Calculated properties

VTaCSe2 in P3m1 | HSE06+D3(BJ) (remark: doubtful: it includes the strain energy of another functional's geometry) | ΔHf: -0.82 eV per atom